Relaxed structures from a DFT study of these cases:
- interstitial O in PtSi (Pnma)
- off-center O on Si's site in PtSi (Pnma)
- off-center O on Pt's site in PtSi (Pnma)
- O at a vacancy of Pt near Pt on Si's site in PtSi (Pnma)

They can include metastable forms and reference structures, such as a clean host or a free molecule. Learned potentials proposed many of the starting structures, and made any amorphous part.

A periodic cell (OPt96Si96), relaxed in PBEsol:
193
Lattice="-11.1608 10.8233 0 11.1608 10.8233 0 0 -10.8233 -11.8373" pbc="T T T"
Si 4.615 2.671 -11.366
Si 4.6 6.284 -11.352
Si -1.006 -8.113 -11.336
Si -0.997 -4.514 -11.342
Si 4.579 -4.535 -11.327
Si -6.563 -0.933 -11.341
Si -0.998 -0.907 -11.331
Si 4.573 -0.924 -11.319
Si -6.566 2.674 -11.331
Si -0.991 2.696 -11.334
Si -0.978 6.305 -11.343
Si -0.942 9.907 -11.3
Pt -2.806 -6.325 -10.719
Pt 2.771 -6.299 -10.696
Pt -2.806 -2.701 -10.706
Pt 2.76 -2.693 -10.698
Pt -8.376 0.916 -10.692
Pt -2.807 0.92 -10.705
Pt 2.778 0.918 -10.705
Pt 8.355 0.871 -10.667
Pt -2.798 4.518 -10.746
Pt 2.794 4.528 -10.713
Pt 2.793 8.133 -10.706
Pt -2.812 7.997 -10.597
Pt -0.019 -6.313 -10.007
Pt -5.586 -2.756 -10.023
Pt -0.028 -2.717 -10.008
Pt 5.547 -2.731 -10.003
Pt -5.591 0.846 -10.013
Pt -0.018 0.881 -10.008
Pt 5.571 0.871 -10.024
Pt -5.605 4.466 -10.001
Pt 0.018 4.492 -10.027
Pt 5.576 4.467 -10.032
Pt 0.008 8.107 -10.007
Pt -0.01 11.74 -10.016
Si -3.771 -4.518 -9.386
Si 1.788 -4.501 -9.369
Si -3.773 -0.897 -9.378
Si 1.794 -0.89 -9.375
Si 7.385 -0.943 -9.369
Si -9.362 2.716 -9.37
Si -3.781 2.732 -9.398
Si 1.819 2.715 -9.387
Si 7.389 2.696 -9.384
Si 1.818 6.319 -9.385
Si 1.806 9.928 -9.377
Si -3.804 6.252 -9.338
Si -1.786 4.658 -8.462
Si -1.811 -2.655 -8.367
Si 3.764 -2.679 -8.374
Si -7.381 0.933 -8.374
Si 3.788 0.925 -8.387
Si -1.809 0.996 -8.371
Si -7.394 4.539 -8.373
Si 3.793 4.533 -8.395
Si 9.353 4.538 -8.384
Si 3.782 8.141 -8.387
Si -1.787 8.151 -8.363
Si -1.798 11.754 -8.371
Pt -5.574 -0.977 -7.753
Pt 5.601 6.259 -7.755
Pt 0.005 -4.522 -7.733
Pt 0.018 -0.922 -7.733
Pt 5.598 -0.933 -7.742
Pt -5.565 2.624 -7.741
Pt 0.048 2.669 -7.742
Pt 5.608 2.666 -7.746
Pt -5.589 6.27 -7.729
Pt 0.029 6.296 -7.75
Pt 0.012 9.914 -7.749
Pt 0.005 13.519 -7.74
Pt -2.736 2.958 -7.2
Pt 2.808 -0.853 -7.059
Pt -2.772 -0.799 -7.08
Pt 2.824 2.753 -7.065
Pt 8.387 2.754 -7.052
Pt -8.374 6.365 -7.052
Pt 2.808 6.357 -7.065
Pt 8.387 6.362 -7.06
Pt 2.797 9.973 -7.057
Pt -8.366 2.764 -7.05
Pt -2.778 6.41 -7.042
Pt -2.774 9.974 -7.044
Si 0.961 -2.698 -6.396
Si -4.666 0.849 -6.401
Si 1.004 0.89 -6.405
Si 6.576 0.883 -6.418
Si -10.18 4.512 -6.414
Si -4.609 4.482 -6.425
Si 1.004 4.508 -6.425
Si 6.576 4.489 -6.416
Si -4.597 8.101 -6.415
Si 0.986 8.121 -6.423
Si 6.575 8.09 -6.428
Si 0.985 11.728 -6.421
Si -0.915 2.739 -5.456
Si -1.008 -0.836 -5.411
Si -6.577 2.668 -5.422
Si 4.603 2.687 -5.425
Si -6.583 6.295 -5.416
Si -0.982 6.317 -5.429
Si 4.586 6.252 -5.447
Si 10.159 6.334 -5.411
Si 4.574 9.846 -5.435
Si -6.569 9.902 -5.423
Si -0.99 9.921 -5.421
Si -0.99 13.532 -5.417
Pt -2.765 1.296 -5.143
Pt 2.811 0.945 -4.786
Pt -8.394 4.568 -4.78
Pt -2.799 4.618 -4.799
Pt 2.785 4.552 -4.79
Pt 8.358 4.56 -4.784
Pt -8.39 8.162 -4.788
Pt -2.811 8.173 -4.77
Pt 2.752 8.165 -4.787
Pt 8.322 8.193 -4.784
Pt -2.804 11.774 -4.779
Pt 2.747 11.787 -4.774
Pt -0.034 -2.702 -4.083
Pt 0.058 0.922 -4.079
Pt -5.601 4.452 -4.101
Pt -0.002 4.515 -4.096
Pt 5.574 4.46 -4.089
Pt 5.515 7.992 -4.09
Pt -5.595 8.074 -4.096
Pt -0.029 8.103 -4.097
Pt 5.511 11.606 -4.115
Pt -5.586 11.682 -4.095
Pt -0.021 11.707 -4.095
Pt -0.019 15.328 -4.094
Si 1.814 -0.875 -3.461
Si -3.81 2.739 -3.539
Si 1.82 2.738 -3.457
Si -3.784 6.344 -3.455
Si 1.798 6.338 -3.457
Si 7.382 6.34 -3.453
Si -9.373 6.352 -3.461
Si 7.197 9.852 -3.476
Si -3.776 9.951 -3.452
Si 1.791 9.951 -3.456
Si -3.775 13.555 -3.457
Si 1.794 13.569 -3.451
O -2.757 0.153 -3.311
Si -1.813 4.495 -2.482
Si 3.778 4.51 -2.462
Si -7.383 8.125 -2.468
Si -1.805 8.119 -2.454
Si 3.744 8.11 -2.455
Si -7.368 11.731 -2.457
Si -1.8 11.73 -2.459
Si 3.758 11.734 -2.454
Si -1.8 15.341 -2.465
Si 3.781 15.33 -2.466
Si 9.337 8.139 -2.445
Si -1.626 0.805 -2.273
Pt 0.034 -0.899 -1.806
Pt 0.03 2.745 -1.817
Pt -5.57 6.264 -1.832
Pt 0.008 6.312 -1.824
Pt 5.588 6.27 -1.807
Pt -5.562 9.88 -1.823
Pt 0.011 9.91 -1.818
Pt 5.564 9.858 -1.797
Pt -5.554 13.489 -1.817
Pt 0.009 13.52 -1.824
Pt 5.624 13.456 -1.843
Pt 0.008 17.136 -1.823
Pt -2.752 2.64 -1.18
Pt 2.815 2.714 -1.131
Pt -2.778 6.306 -1.141
Pt 2.796 6.318 -1.13
Pt -8.349 9.936 -1.138
Pt -2.775 9.934 -1.135
Pt 2.798 9.938 -1.129
Pt -2.77 13.542 -1.147
Pt 2.806 13.547 -1.133
Pt -2.781 17.129 -1.144
Pt 2.806 17.152 -1.144
Pt 8.373 9.744 -0.899
Si 1.011 0.921 -0.492
Si -4.579 4.46 -0.527
Si 0.988 4.525 -0.485
Si -4.587 8.082 -0.505
Si 0.979 8.111 -0.493
Si 6.561 8.075 -0.459
Si -4.589 11.697 -0.495
Si 0.986 11.722 -0.494
Si 6.606 11.658 -0.512
Si -4.605 15.307 -0.495
Si 0.999 15.33 -0.51
Si 1.005 18.923 -0.491

A periodic cell (OPt96Si96), relaxed in PBEsol:
193
Lattice="-11.1608 10.8233 0 11.1608 10.8233 0 0 -10.8233 -11.8373" pbc="T T T"
Si -0.942 9.921 -11.415
Si -0.975 -8.15 -11.333
Si -0.992 -4.524 -11.344
Si 4.586 -4.517 -11.342
Si -6.556 -0.902 -11.335
Si -0.995 -0.902 -11.342
Si 4.566 -0.902 -11.32
Si -6.558 2.7 -11.344
Si -0.992 2.72 -11.344
Si 4.586 2.713 -11.342
Si -0.975 6.346 -11.333
Si 4.603 6.32 -11.344
Pt -2.803 -6.321 -10.729
Pt 2.778 -6.312 -10.7
Pt -2.799 -2.722 -10.728
Pt 2.754 -2.708 -10.692
Pt -8.365 0.91 -10.698
Pt -2.799 0.919 -10.728
Pt 2.754 0.905 -10.692
Pt -2.803 4.517 -10.729
Pt 2.778 4.508 -10.7
Pt 2.796 8.109 -10.698
Pt 8.361 1.094 -10.499
Pt -2.799 7.926 -10.499
Pt -0.015 -6.331 -10.017
Pt -5.579 -2.699 -10.013
Pt -0.026 -2.709 -10.017
Pt 5.539 -2.716 -10.013
Pt -5.579 0.895 -10.013
Pt -0.026 0.905 -10.017
Pt 5.539 0.912 -10.013
Pt -5.596 4.505 -10.015
Pt -0.015 4.527 -10.017
Pt 5.565 4.515 -10.015
Pt 0.007 8.165 -10.016
Pt 0.007 11.678 -10.016
Si 7.376 -0.902 -9.464
Si -3.778 -4.522 -9.399
Si 1.793 -4.515 -9.373
Si -3.775 -0.902 -9.403
Si 1.794 -0.902 -9.372
Si -9.364 2.703 -9.377
Si -3.778 2.718 -9.399
Si 1.793 2.711 -9.373
Si 1.797 6.316 -9.377
Si 1.806 9.921 -9.38
Si 7.367 2.812 -9.287
Si -3.794 6.207 -9.287
Si -1.804 -2.722 -8.392
Si 3.768 -2.708 -8.37
Si -7.375 0.905 -8.381
Si -1.804 0.918 -8.392
Si 3.768 0.904 -8.37
Si -7.391 4.506 -8.382
Si -1.788 4.543 -8.389
Si 3.77 4.514 -8.382
Si 9.373 4.477 -8.389
Si 3.786 8.114 -8.381
Si -1.784 8.098 -8.32
Si -1.784 11.745 -8.32
Pt 5.621 -0.902 -7.767
Pt -5.575 2.714 -7.756
Pt 5.586 6.305 -7.756
Pt 0.015 -4.509 -7.738
Pt -5.563 -0.902 -7.737
Pt 0.017 -0.902 -7.742
Pt 0.015 2.705 -7.738
Pt 5.566 2.707 -7.728
Pt -5.595 6.312 -7.728
Pt 0.015 6.334 -7.74
Pt 0.008 9.921 -7.73
Pt 0.015 13.509 -7.74
Pt -2.767 -0.902 -7.11
Pt 2.812 -0.902 -7.053
Pt -8.362 2.704 -7.053
Pt -2.773 2.751 -7.112
Pt 2.799 6.315 -7.053
Pt 8.388 6.268 -7.112
Pt 2.8 9.921 -7.066
Pt 2.793 2.715 -7.05
Pt 8.379 2.732 -6.993
Pt -8.367 6.305 -7.05
Pt -2.782 6.287 -6.993
Pt -2.769 9.921 -7.037
Si -4.6 0.921 -6.459
Si 6.56 8.099 -6.459
Si 0.988 -2.703 -6.418
Si 0.988 0.9 -6.418
Si 6.585 0.896 -6.432
Si -10.176 4.503 -6.413
Si -4.597 4.507 -6.403
Si 0.985 4.516 -6.413
Si 6.564 4.512 -6.403
Si -4.576 8.123 -6.432
Si 0.993 8.124 -6.409
Si 0.993 11.719 -6.409
Si -1.008 -0.902 -5.433
Si -6.574 2.727 -5.429
Si -0.996 2.697 -5.424
Si 4.585 2.701 -5.416
Si -6.576 6.318 -5.416
Si -0.98 6.305 -5.401
Si 4.587 6.292 -5.429
Si 10.164 6.323 -5.424
Si -6.556 9.921 -5.441
Si -0.995 9.921 -5.41
Si 4.573 9.921 -5.423
Si -0.98 13.538 -5.401
Pt -2.815 0.965 -4.896
Pt 8.345 8.055 -4.896
Pt 2.777 0.909 -4.792
Pt -8.387 4.504 -4.778
Pt -2.806 4.469 -4.762
Pt 2.774 4.515 -4.778
Pt 8.355 4.55 -4.762
Pt -8.384 8.11 -4.792
Pt -2.806 8.102 -4.768
Pt 2.784 8.124 -4.78
Pt -2.806 11.741 -4.768
Pt 2.784 11.718 -4.78
Pt -0.02 -2.701 -4.091
Pt -0.02 0.897 -4.091
Pt -5.594 4.531 -4.095
Pt -0.017 4.504 -4.094
Pt 5.567 4.488 -4.095
Pt -5.587 8.125 -4.11
Pt -0.016 8.119 -4.094
Pt 5.571 8.087 -4.092
Pt -5.587 11.718 -4.11
Pt -0.016 11.723 -4.094
Pt 5.571 11.755 -4.092
Pt -0.017 15.338 -4.094
Si 7.168 9.921 -3.718
Si 1.852 -0.902 -3.48
Si 1.803 2.705 -3.46
Si -9.358 6.315 -3.46
Si -3.77 6.292 -3.463
Si 1.802 6.321 -3.456
Si -3.77 9.921 -3.467
Si 1.797 9.921 -3.457
Si 1.802 13.521 -3.456
Si -3.77 13.551 -3.463
Si -3.752 2.657 -3.44
Si 7.408 6.363 -3.44
O 8.554 9.921 -2.672
Si 3.777 4.514 -2.462
Si -7.363 8.108 -2.469
Si -1.803 8.098 -2.454
Si 3.78 8.118 -2.455
Si -7.363 11.734 -2.469
Si -1.803 11.745 -2.454
Si 3.78 11.725 -2.455
Si 3.777 15.329 -2.462
Si -1.719 0.676 -2.434
Si -1.807 4.413 -2.442
Si 9.442 8.344 -2.434
Si -1.807 15.43 -2.442
Pt 0.13 -0.902 -1.79
Pt 0.041 2.764 -1.814
Pt -5.554 6.333 -1.83
Pt 0.013 6.322 -1.826
Pt 5.595 6.267 -1.835
Pt -5.552 9.921 -1.83
Pt 0.013 9.921 -1.824
Pt 5.538 9.921 -1.807
Pt -5.554 13.51 -1.83
Pt 0.013 13.52 -1.826
Pt 5.595 13.576 -1.835
Pt 0.041 17.079 -1.814
Pt -2.748 2.476 -1.169
Pt -2.765 6.249 -1.159
Pt -2.765 13.594 -1.159
Pt -2.748 17.367 -1.169
Pt 2.821 2.71 -1.134
Pt 2.799 6.322 -1.131
Pt -8.304 9.921 -1.145
Pt -2.77 9.921 -1.147
Pt 2.791 9.921 -1.13
Pt 2.799 13.521 -1.131
Pt 2.821 17.133 -1.134
Si 1.017 0.94 -0.488
Si -4.577 4.512 -0.511
Si 0.999 4.532 -0.492
Si -4.578 8.117 -0.508
Si 0.984 8.118 -0.501
Si 6.519 8.06 -0.461
Si -4.578 11.725 -0.508
Si 0.984 11.725 -0.501
Si 6.519 11.782 -0.461
Si -4.577 15.331 -0.511
Si 0.999 15.311 -0.492
Si 1.017 18.903 -0.488
Pt 8.012 9.921 -0.39

A periodic cell (OPt96Si96), relaxed in PBEsol:
193
Lattice="-11.1608 10.8233 0 11.1608 10.8233 0 0 -10.8233 -11.8373" pbc="T T T"
Si 4.612 -0.833 -11.36
Si -0.939 -8.088 -11.317
Si -0.961 -4.479 -11.335
Si 4.599 -4.466 -11.336
Si -6.57 -0.854 -11.349
Si -0.989 -0.871 -11.344
Si -6.563 2.747 -11.341
Si -0.992 2.733 -11.342
Si 4.502 2.858 -11.25
Si -0.989 6.34 -11.348
Si 4.547 6.38 -11.287
Si -0.989 9.957 -11.34
Pt -2.741 -6.384 -10.664
Pt 2.79 -6.377 -10.697
Pt -2.802 -2.791 -10.698
Pt 2.776 -2.775 -10.705
Pt -8.377 0.839 -10.7
Pt -2.811 0.836 -10.702
Pt 2.764 0.793 -10.694
Pt 8.349 0.824 -10.697
Pt 2.759 4.437 -10.682
Pt -2.804 4.45 -10.704
Pt -2.806 8.053 -10.706
Pt 2.76 8.059 -10.695
Pt 5.55 1.078 -10.083
Pt 0.02 -6.251 -10.001
Pt -5.598 -2.602 -10.018
Pt -0.016 -2.639 -10.013
Pt 5.563 -2.611 -10.021
Pt -5.596 0.976 -10.026
Pt -0.024 0.966 -10.013
Pt -5.59 4.583 -10.013
Pt -0.019 4.57 -10.02
Pt -0.024 8.172 -10.019
Pt -0.003 11.777 -9.998
Pt 5.554 4.767 -9.78
Si 1.819 -4.538 -9.368
Si 1.806 -0.953 -9.366
Si -3.756 -0.941 -9.377
Si 7.377 -0.928 -9.388
Si 1.787 2.647 -9.369
Si -9.349 2.672 -9.369
Si -3.776 2.678 -9.377
Si 7.372 2.692 -9.387
Si -3.783 6.287 -9.378
Si 1.779 6.293 -9.361
Si 1.786 9.897 -9.376
Si -3.741 -4.52 -9.301
Si -1.786 -2.719 -8.366
Si 3.784 -2.732 -8.386
Si -7.377 0.878 -8.378
Si -1.801 0.892 -8.38
Si 3.795 0.873 -8.399
Si -7.37 4.481 -8.374
Si -1.805 4.489 -8.385
Si 9.384 4.49 -8.359
Si -1.815 8.091 -8.387
Si 3.761 8.098 -8.378
Si -1.818 11.7 -8.392
Si 3.702 4.48 -8.34
Pt -5.567 -0.834 -7.789
Pt 5.596 -0.795 -7.77
Pt 0.033 -4.446 -7.737
Pt 0.02 -0.845 -7.742
Pt -5.561 2.771 -7.749
Pt 0.008 2.765 -7.736
Pt 5.599 2.829 -7.721
Pt -5.564 6.393 -7.744
Pt -0.009 6.367 -7.739
Pt -0.01 9.97 -7.743
Pt 0.019 13.587 -7.738
Pt 5.606 6.508 -7.643
Pt 2.812 -0.966 -7.053
Pt 2.804 2.619 -7.053
Pt -8.35 2.656 -7.054
Pt -2.781 2.671 -7.059
Pt 8.387 2.653 -7.061
Pt -8.341 6.256 -7.053
Pt -2.789 6.263 -7.062
Pt -2.79 9.861 -7.059
Pt 2.768 9.877 -7.064
Pt -2.764 -0.927 -7.044
Pt 2.781 6.263 -7.043
Pt 8.41 6.269 -7.028
Si -4.582 0.916 -6.454
Si 0.999 -2.671 -6.411
Si 0.988 0.929 -6.413
Si 6.563 0.967 -6.431
Si -10.167 4.539 -6.415
Si -4.602 4.544 -6.414
Si 0.972 4.542 -6.406
Si 6.567 4.595 -6.405
Si 0.962 8.144 -6.412
Si -4.605 8.174 -6.423
Si 6.589 8.224 -6.373
Si 0.967 11.752 -6.425
Si 4.572 9.827 -5.5
Si -0.977 -0.882 -5.418
Si -6.562 2.672 -5.415
Si -0.994 2.723 -5.417
Si 4.591 2.74 -5.421
Si -6.56 6.331 -5.409
Si -1.01 6.324 -5.416
Si 4.578 6.333 -5.407
Si 10.197 6.334 -5.41
Si -1.01 9.932 -5.423
Si -6.562 9.965 -5.439
Si -0.996 13.547 -5.422
Pt 2.782 0.841 -4.784
Pt -2.807 0.906 -4.772
Pt -8.385 4.451 -4.79
Pt -2.806 4.472 -4.791
Pt 2.769 4.453 -4.789
Pt 8.355 4.464 -4.782
Pt -8.382 8.052 -4.776
Pt -2.822 8.055 -4.781
Pt 2.757 8.074 -4.785
Pt 8.379 8.091 -4.769
Pt -2.818 11.672 -4.787
Pt 2.742 11.686 -4.787
Pt 5.536 11.561 -4.262
Pt 0.001 -2.665 -4.091
Pt -0.009 0.936 -4.096
Pt -5.602 4.525 -4.109
Pt -0.028 4.548 -4.086
Pt 5.565 4.554 -4.086
Pt 5.567 8.112 -4.08
Pt -5.608 8.197 -4.111
Pt -0.032 8.15 -4.096
Pt -5.594 11.789 -4.104
Pt -0.034 11.753 -4.101
Pt -0.013 15.365 -4.094
Si 1.809 -0.934 -3.455
Si 1.813 2.673 -3.467
Si -3.81 6.269 -3.459
Si 1.794 6.279 -3.456
Si 7.387 6.294 -3.459
Si -3.781 9.891 -3.461
Si 1.778 9.887 -3.462
Si 7.395 9.905 -3.465
Si -3.778 13.507 -3.462
Si 1.792 13.501 -3.457
Si -3.712 2.691 -3.397
Si -9.339 6.264 -3.447
Si -1.783 0.846 -2.467
Si -1.814 4.428 -2.455
Si 3.777 4.476 -2.466
Si -7.39 8.074 -2.461
Si -1.816 8.068 -2.463
Si 3.773 8.078 -2.463
Si 9.372 8.082 -2.457
Si 3.719 11.639 -2.511
Si -7.383 11.687 -2.468
Si -1.811 11.684 -2.465
Si -1.797 15.3 -2.464
Si 3.784 15.251 -2.475
Pt 5.477 13.219 -2.201
Pt 0.019 -0.862 -1.824
Pt 0.076 2.754 -1.812
Pt -5.558 6.446 -1.821
Pt 0.016 6.362 -1.819
Pt 5.604 6.354 -1.811
Pt 5.59 9.928 -1.839
Pt -5.567 10.007 -1.833
Pt 0 9.956 -1.827
Pt -5.56 13.584 -1.823
Pt 0.011 13.559 -1.825
Pt 0.021 17.177 -1.827
Pt -2.669 2.584 -1.124
Pt 2.823 2.643 -1.137
Pt -2.751 6.212 -1.137
Pt 2.816 6.249 -1.136
Pt -2.782 9.848 -1.134
Pt -8.355 9.852 -1.133
Pt 2.798 9.852 -1.136
Pt 8.381 9.858 -1.136
Pt -2.772 13.471 -1.14
Pt 2.772 13.451 -1.126
Pt 2.814 17.05 -1.132
Pt -2.775 17.078 -1.14
Si 6.619 11.768 -0.581
Si 0.995 0.915 -0.487
Si 1.009 4.542 -0.492
Si 0.986 8.137 -0.495
Si 6.568 8.139 -0.495
Si -4.598 8.194 -0.482
Si 0.977 11.727 -0.495
Si -4.589 11.762 -0.498
Si 0.982 15.345 -0.502
Si -4.59 15.356 -0.493
Si 0.988 18.957 -0.502
O 5.629 14.414 -0.449
Si -4.595 4.927 -0.197

A periodic cell (OPt96Si95), relaxed in PBEsol:
192
Lattice="-11.1608 10.8233 0 11.1608 10.8233 0 0 -10.8233 -11.8373" pbc="T T T"
Si 4.606 -4.536 -11.36
Si 4.611 -0.949 -11.355
Si -0.948 6.286 -11.356
Si -1.021 9.867 -11.406
Si -0.982 -8.16 -11.342
Si -0.99 -4.539 -11.335
Si -6.585 -0.933 -11.343
Si -0.985 -0.932 -11.338
Si -6.578 2.68 -11.342
Si -0.98 2.678 -11.34
Si 4.599 2.667 -11.349
Si 4.591 6.28 -11.343
Pt -2.804 -6.27 -10.709
Pt 2.769 -6.272 -10.698
Pt -2.81 -2.666 -10.711
Pt 2.781 -2.666 -10.703
Pt -8.406 0.945 -10.707
Pt -2.802 0.927 -10.724
Pt 2.788 0.938 -10.704
Pt 2.777 4.549 -10.703
Pt -2.811 8.184 -10.671
Pt 2.732 8.161 -10.725
Pt 8.354 1.003 -10.642
Pt -2.81 4.475 -10.626
Pt -0.022 -6.372 -10.016
Pt -5.614 -2.762 -10.024
Pt -0.016 -2.759 -10.01
Pt 5.566 -2.767 -10.017
Pt 5.567 0.836 -10.023
Pt -5.607 0.854 -10.018
Pt 0.005 0.854 -10.021
Pt -5.605 4.465 -10.021
Pt -0.012 4.469 -10.007
Pt 5.564 4.45 -10.021
Pt -0.026 8.075 -10.023
Pt -0.034 11.638 -10.026
Si -3.786 -4.491 -9.393
Si 1.792 -4.487 -9.369
Si -3.785 -0.877 -9.396
Si 1.807 -0.889 -9.374
Si 7.389 -0.86 -9.365
Si -9.374 2.724 -9.376
Si -3.788 2.686 -9.353
Si 1.808 2.72 -9.378
Si -3.77 6.327 -9.375
Si 1.788 6.338 -9.389
Si 1.78 9.936 -9.387
Si 7.382 2.762 -9.346
Si 3.784 -2.68 -8.384
Si -1.806 -2.637 -8.381
Si -7.398 0.939 -8.388
Si 3.786 0.925 -8.383
Si -1.789 1.002 -8.426
Si -7.388 4.546 -8.379
Si -1.797 4.542 -8.365
Si 3.774 4.532 -8.386
Si 9.361 4.551 -8.373
Si -1.803 8.158 -8.379
Si 3.755 8.152 -8.405
Si -1.801 11.771 -8.358
Pt -5.578 -0.959 -7.761
Pt 5.582 6.236 -7.758
Pt 0.012 -4.559 -7.727
Pt 0.032 -0.974 -7.728
Pt 5.601 -0.957 -7.74
Pt -5.58 2.648 -7.736
Pt 0.025 2.649 -7.739
Pt 5.593 2.65 -7.741
Pt -5.564 6.26 -7.74
Pt 0.015 6.265 -7.737
Pt 0.005 9.866 -7.735
Pt 0.007 13.47 -7.741
Pt -2.753 -0.718 -7.151
Pt 2.812 -0.85 -7.06
Pt -8.364 2.773 -7.055
Pt 2.807 2.755 -7.057
Pt -8.363 6.378 -7.056
Pt 2.801 6.371 -7.065
Pt 8.378 6.396 -7.102
Pt 2.796 9.982 -7.063
Pt -2.779 2.79 -7.047
Pt 8.381 2.797 -7.02
Pt -2.769 6.382 -7.047
Pt -2.777 9.994 -7.035
Si 6.513 8.083 -6.463
Si 0.974 -2.741 -6.364
Si -4.597 0.867 -6.415
Si 0.984 0.862 -6.413
Si 6.572 0.881 -6.407
Si -10.201 4.492 -6.4
Si -4.595 4.482 -6.414
Si 0.988 4.484 -6.417
Si 6.576 4.491 -6.402
Si -4.583 8.089 -6.417
Si 0.99 8.093 -6.416
Si 0.986 11.701 -6.415
Si -1.006 -0.95 -5.409
Si -6.572 2.663 -5.415
Si -0.984 2.667 -5.421
Si 4.582 2.658 -5.425
Si -6.569 6.282 -5.421
Si -0.987 6.283 -5.416
Si 4.585 6.257 -5.432
Si 10.099 6.355 -5.376
Si -6.561 9.897 -5.421
Si -0.987 9.895 -5.415
Si 4.591 9.888 -5.434
Si -0.992 13.513 -5.408
Pt 8.315 8.329 -5.015
Pt 2.767 0.945 -4.78
Pt -2.799 0.991 -4.789
Pt -8.394 4.583 -4.787
Pt -2.808 4.568 -4.775
Pt 2.765 4.566 -4.787
Pt -8.333 8.177 -4.79
Pt -2.802 8.182 -4.775
Pt 2.777 8.177 -4.784
Pt -2.809 11.82 -4.767
Pt 2.779 11.79 -4.784
Pt 8.318 4.698 -4.72
Pt -0.004 -2.757 -4.131
Pt -0.021 0.828 -4.105
Pt -5.596 4.44 -4.096
Pt -0.022 4.446 -4.096
Pt 5.547 4.408 -4.112
Pt 5.559 8.028 -4.124
Pt -5.576 8.058 -4.094
Pt -0.011 8.06 -4.094
Pt 5.588 11.638 -4.102
Pt -5.601 11.669 -4.088
Pt -0.011 11.667 -4.096
Pt -0.039 15.279 -4.1
Si 1.766 -0.905 -3.454
Si -3.776 2.727 -3.452
Si 1.799 2.729 -3.457
Si -3.773 6.341 -3.456
Si 1.802 6.341 -3.456
Si -9.382 6.37 -3.469
Si 7.438 6.559 -3.452
Si -3.777 9.964 -3.456
Si 1.808 9.953 -3.457
Si 1.797 13.571 -3.464
Si 7.47 9.897 -3.427
Si -3.768 13.608 -3.447
O 8.526 7.453 -2.595
Si -1.797 0.858 -2.462
Si -1.799 4.517 -2.457
Si 3.78 4.522 -2.463
Si -7.376 8.143 -2.471
Si -1.798 8.137 -2.461
Si 3.791 8.127 -2.469
Si -7.395 11.739 -2.464
Si -1.797 11.746 -2.466
Si 3.799 11.734 -2.473
Si 3.77 15.358 -2.475
Si -1.801 15.386 -2.422
Pt -0.02 -0.928 -1.82
Pt 0.011 2.639 -1.824
Pt -5.553 6.246 -1.824
Pt 0.022 6.256 -1.818
Pt 5.603 6.257 -1.85
Pt 5.597 9.84 -1.84
Pt -5.562 9.867 -1.821
Pt 0.023 9.864 -1.821
Pt -5.565 13.486 -1.819
Pt 0.018 13.468 -1.822
Pt 5.599 13.451 -1.829
Pt 0.06 17 -1.809
Pt -2.77 2.728 -1.14
Pt 2.799 2.747 -1.136
Pt -2.767 6.352 -1.142
Pt 2.813 6.353 -1.139
Pt -8.36 9.961 -1.146
Pt -2.767 9.964 -1.144
Pt 2.818 9.959 -1.141
Pt 8.304 10.041 -1.101
Pt -2.773 13.551 -1.132
Pt 2.813 13.564 -1.143
Pt 2.837 17.187 -1.148
Pt -2.814 17.015 -0.913
Si 0.93 18.898 -0.571
Si 0.974 0.844 -0.508
Si -4.586 4.461 -0.504
Si 0.987 4.469 -0.498
Si -4.594 8.083 -0.502
Si 0.996 8.084 -0.493
Si 6.621 8.065 -0.514
Si -4.601 11.697 -0.501
Si 1.004 11.691 -0.504
Si 6.59 11.687 -0.497
Si -4.576 15.305 -0.49
Si 1.004 15.282 -0.491
